Calculated properties

Crystal  Space group  Functional  Remark  Result
MnSn4  Fmmm  GGA-PBEsol  -  electronic density of states near the Fermi level (within about 0.4 eV) 0.595 states/eV per atom; G$_{H}$ 31.89 GPa; Hill Young's modulus E$_{H}$ 81.06 GPa; highest spin moment of any atom 2.522 μ_B; Poisson's ratio (Voigt–Reuss–Hill average) 0.271; longitudinal wave velocity of the polycrystalline aggregate 3.702 km s⁻¹
Zr6NiInGa  P-6  HSE06  -  electronic density of states near the Fermi level (within about 0.4 eV) 0.851 states/eV per atom; G$_{H}$ 59.86 GPa; Hill Young's modulus E$_{H}$ 152.7 GPa; highest phonon frequency at q = 0 for the cell used in the calculation 218.7 cm-1; enthalpy of mixing ΔH$_{mix}$ from the P$\bar{6}$2m end members Zr$_{6}$NiIn$_{2}$ and Zr$_{6}$NiGa$_{2}$ -0.767 meV atom⁻¹; Poisson's ratio (Voigt–Reuss–Hill average) 0.275
orthorhombic Ca$_{4}$Ir$_{2}$Pt$_{2}$C$_{3}$N  Fmmm, #69  LAK  -  electronic density of states near the Fermi level (within about 0.4 eV) 0.356 states/eV per atom
monoclinic Sc$_{6}$N$_{3}$S$_{2}$O  C2/m, #12  r2SCAN+rVV10  -  electronic density of states near the Fermi level (within about 0.4 eV) 0.292 states/eV per atom
TiMoCN  P-6  optB88-vdW  -  electronic density of states near the Fermi level (within about 0.4 eV) 0.453 states/eV per atom
tetragonal ZnCuO$_{2}$  P4/mmm, #123  r2SCAN+D3(BJ)  -  electronic density of states near the Fermi level (within about 0.4 eV) 0.360 states/eV per atom; highest phonon frequency at q = 0 for the cell used in the calculation 485.6 cm-1; enthalpy of mixing ΔH$_{mix}$ from the Fm$\bar{3}$m end members ZnO and CuO 0.119 meV atom⁻¹
BaSr3Cd4In4  Pm  HSE06  -  electronic density of states near the Fermi level (within about 0.4 eV) 0.434 states/eV per atom
Zr4VCr3Ge4  C2/m  GGA-PBEsol  doubtful  electronic density of states near the Fermi level (within about 0.4 eV) 0.675 states/eV per atom; spin polarisation near the Fermi level 4.75 %; G$_{H}$ 82.78 GPa; Hill Young's modulus E$_{H}$ 208.6 GPa; highest phonon frequency at q = 0 for the cell used in the calculation 316.1 cm-1; Poisson's ratio (Voigt–Reuss–Hill average) 0.260